* cesium rubidium cadmium hydride CsRb2CdH5 [I4/mcm], Cs interstitial (Cs_{i}): r2SCAN with HSE06 band edges (+/0) thermodynamic transition level above the valence band edge 3.26 eV, (+/0) thermodynamic transition level below the conduction band edge 0.53 eV